First-principles data

Formula & Space group & Method & Result \\
\hline
hexagonal Ti$_6$GeSi$_2$ & No. 189 & r²SCAN & product of resistivity and electron mean free path along the least favourable axis 50.9 ×10⁻¹⁶ Ω m² \\
triclinic C$_{10}$H$_{14}$CoN$_8$O$_2$ & No. 2 & r²SCAN+rVV10 & C$_{11}$ 27.8 GPa; C$_{12}$ 12.9 GPa; C$_{13}$ 13.5 GPa; C$_{22}$ 49.1 GPa; C$_{23}$ 11.3 GPa; C$_{33}$ 26.7 GPa \\
Zn8GaAl2 & C2/m & r²SCAN & principal EFG component V$_{zz}$ at the Ga site 0.98 ×10²¹ V/m²; Ga quadrupolar asymmetry parameter η$_Q$ 0.12; magnitude of the Ga quadrupole coupling constant 4.06 MHz; highest-frequency Ga NQR line 2.03 MHz; principal EFG component V$_{zz}$ at the Al site 0.35 ×10²¹ V/m²; Al quadrupolar asymmetry parameter η$_Q$ 0.44 \\
hexagonal DyHg$_2$ & No. 191 & r²SCAN & wavelength of the dip in R(λ) 430 nm; reflectivity at the dip wavelength 45 % \\